DFT results

With rev-vdW-DF2, we obtain for RhS2Ta6 (I4/mmm) a magnetic moment of 0.00 μ_B/atom.
Calculations on Be3Cr2Si (P4332) with r2SCAN yield a magnetic moment of 0.00 μ_B/atom.
With r2SCAN, we obtain for Fe9Zn (P4/mmm) a largest atomic magnetic moment of 2.82 Bohr magnetons, a net magnetization of 2.32 T, an abs((N_↑ − N_↓)/(N_↑ + N_↓)) at E_F of 57 % and a ferromagnetic stabilization energy relative to the lowest competing magnetic order of 22 meV per magnetic atom.
With r2SCAN, we obtain for B5CsF20Mg2 (P-1) a Wulff-averaged surface energy of 0.11 J/m2, a proportion of the equilibrium particle surface occupied by the dominant facet type of 58 %, a degree of flatness of the equilibrium particle shape of 2.73, an elongation of the Wulff shape of 1.03 and a formation energy of a 5-nanometer particle of -3.255 eV atom⁻¹.
Calculations on Ag2InAlTe4 (I-4) with G0W0 from r2SCAN (with r2SCAN's spin-orbit coupling added) yield a minimum vertical band gap from one-shot GW with spin-orbit coupling of 1.46 eV and a smallest vertical gap minus band gap by single-shot GW including spin-orbit effects of 0.00 eV.
With r2SCAN, we obtain for Au7CuInNb (20-1) (Cm) a surface energy γ of 1.10 J/m2.
With r2SCAN, we obtain for AlCdGaGeP4 (I-4) a formation energy per atom of -0.37 eV atom⁻¹.
With r2SCAN+rVV10, we obtain for ScSe3Si (R-3) a formation energy per atom of -1.21 eV atom⁻¹.
With LDA, we obtain for Au4IrPd11Sb3Sn13 (P3m1) a shear elastic modulus of 33 GPa and a Young's modulus of 91 GPa.
Calculations on Ba7O32Ru8 (P-4) with r2SCAN yield a formation energy per atom of -1.68 eV atom⁻¹.
Calculations on Nb2SnTa (P4/nmm) with r2SCAN yield a formation energy per atom of 0.00 eV atom⁻¹.
With r2SCAN, we obtain for C5NbTa4 (P63/mmc) a K_0 of 333 GPa.
Calculations on GeMg3Se16Zn12 (I-43m) with r2SCANh yield a calculated bandgap energy of 1.56 eV.
With PBEsol, we obtain for BiLa2Ni (101) (Pnma) (spin-unpolarized) an electron work function of 3.51 eV.
Calculations on sodium orthoniobate (P2/c) with r2SCAN yield a mass density of 3.90 g/cc, an E_compound − E_competing phases of 8 meV per atom and a cohesive energy of 5.06 eV atom⁻¹. Experimentally, Na3NbO4 (cubic) has a density of 3.83 g/cm³.
With r2SCAN+rVV10, we obtain for NaBa2BiTe (P4/nmm) a volume per atom of 39.4 Å³/atom.
With r2SCAN, we obtain for Ga2HfO12Sr4W (211) (P4/m) a surface energy γ of 1.34 J/m2.
With r2SCAN+rVV10, we obtain for Rb4NaLa2TaO8 (Cmce) a volume per atom of 17.3 Å³/atom.
With r2SCAN, we obtain for Ir6K3LaO19 (R3) a mass density of 6.93 g/cc, an E_compound − E_competing phases of 25 meV per atom, a cohesive energy of 4.82 eV atom⁻¹ and a DOS at E_F of 0.27 per eV per atom.
With r2SCAN, we obtain for Al12As15Ga4Ge (R3m) a volume per atom of 22.9 Å³/atom.
With r2SCAN+rVV10, we obtain for Mn2Te4Zr (P21/m) a formation energy per atom of -0.72 eV atom⁻¹.
Calculations on Cs3Ge4K3O (11-20) (P63mc) with r2SCAN (remark: on (11−20), C next to Cs, H to O) yield an adsorption energy ΔE_ads of CH4 dissociated into neighboring fragments, calculated with r2SCAN of -0.27 eV.
With r2SCAN, we obtain for LiNaTa4Te3 (Cmcm) a formation energy per atom of -0.52 eV atom⁻¹.
With HSE06, we obtain for AuS2Tl (C2/m) a calculated bandgap energy of 0.31 eV.